Calculated properties

r2SCAN+rVV10 predicts that orthorhombic MgSiN<sub>2</sub>(100)/orthorhombic ZnGeN<sub>2</sub>(100) has a work of separation of 4.24 J/m², a shortest distance across of 1.76 Å and an interface dipole of -0.849 eV.